{"compound": "bare Cu(111)", "system": "ordered monolayer of the phosphonic acid C12H24F3O3P (R-PO(OH)2 → RPO3H* + ½ H2, R = 12,12,12-trifluorododecyl), 3.04 molecules per nm², 1 per cell", "method": "optB88-vdW on rev-vdW-DF2 geometries", "remark": "this kind of calculation missed its lab check; such changes were mostly too negative; noisy by about 0.05 eV", "coating-induced work function change [eV]": -0.30}
{"compound": "pristine α-Al2O3(0001)", "system": "ordered monolayer of the amine C6H7N (R-NH2 → RNH2*, R = phenyl), 3.41 molecules per square nanometre, with 2 in the computational cell", "method": "r²SCAN+rVV10 on rev-vdW-DF2 geometries", "remark": "this kind of calculation missed its lab check; such changes were mostly too negative", "WF shift vs. uncoated substrate (flat-band vacuum-level step) [eV]": -1.82}
{"compound": "pristine Ru(0001)", "system": "ordered monolayer of the thiol C8H18S (R-SH → RS* + ½ H2, R = octyl), 4.54 molecules per square nanometre, with 2 in the computational cell", "method": "BEEF-vdW on rev-vdW-DF2 geometries", "remark": "this kind of calculation missed its lab check; such changes were mostly too negative", "coating-induced work function change [eV]": -1.45}
{"compound": "bare monoclinic HfO2(-111)", "system": "ordered monolayer of the thiol C11H24OS (R-SH → RS* + H*, R = 11-hydroxyundecyl, H* on a surface anion), 4.58 molecules per nm², 2 per cell", "method": "rev-vdW-DF2", "remark": "this kind of calculation missed its lab check; such changes were mostly too negative; protons moved, so the layer isn't quite the equation's product", "WF shift vs. uncoated substrate (flat-band vacuum-level step) [eV]": 0.51}
{"compound": "bare Cu2O(111) surface", "system": "ordered monolayer of the thiol C4H10S (R-SH → RS* + H*, R = butyl, H* on a surface anion), 4.84 molecules per square nanometre, with 3 in the computational cell", "method": "optB88-vdW on rev-vdW-DF2 geometries", "remark": "this kind of calculation missed its lab check; such changes were mostly too negative; a non-stoichiometric surface may be more stable; the molecules pull a cation off the surface, and may etch it", "WF shift vs. uncoated substrate (flat-band vacuum-level step) [eV]": -1.07}
{"compound": "bare wurtzite ZnO(10-10)", "system": "ordered monolayer of the thiol C18H38S (R-SH → RS* + H*, R = octadecyl, H* on a surface anion), 4.47 molecules per square nanometre, with 3 in the computational cell", "method": "optB88-vdW on rev-vdW-DF2 geometries", "remark": "this kind of calculation missed its lab check; such changes were mostly too negative", "WF shift vs. uncoated substrate (flat-band vacuum-level step) [eV]": -0.62}
{"compound": "bare W(110)", "system": "ordered monolayer of the phosphonic acid C8H19O3P (R-PO(OH)2 → RPO3H* + ½ H2, R = octyl), 3.54 molecules per nm², 1 per cell", "method": "BEEF-vdW on rev-vdW-DF2 geometries", "remark": "this kind of calculation missed its lab check; such changes were mostly too negative", "coating-induced work function change [eV]": -2.08}
{"compound": "bare rutile TiO2(110)", "system": "ordered monolayer of the phosphonic acid C12H27O3P (R-PO(OH)2 → RPO3H* + H*, R = dodecyl, H* on a surface anion), 3.49 molecules per square nanometre, with 2 in the computational cell", "method": "optB88-vdW on rev-vdW-DF2 geometries", "remark": "this kind of calculation missed its lab check; sensitive to the slab's thickness; such changes were mostly too negative; protons moved, so the layer isn't quite the equation's product", "WF shift vs. uncoated substrate (flat-band vacuum-level step) [eV]": -1.46}
{"compound": "pristine Mo(110)", "system": "ordered monolayer of the alkyne C6H10 (R-C≡CH → RCC* + ½ H2, R = butyl), 3.58 molecules per square nanometre, with 1 in the computational cell", "method": "rev-vdW-DF2", "remark": "this kind of calculation missed its lab check; such changes were mostly too negative", "coating-induced work function change [eV]": -0.88}
{"compound": "Si(111):H (1 H per topmost Si)", "system": "ordered monolayer of the alkyne C20H38 (Si-H* + R-C≡CH → Si-CH=CHR*, R = octadecyl), 5.21 molecules per square nanometre, with 2 in the computational cell", "method": "BEEF-vdW on rev-vdW-DF2 geometries", "remark": "this kind of calculation missed its lab check; such changes were mostly too negative", "WF shift vs. uncoated substrate (flat-band vacuum-level step) [eV]": -1.15}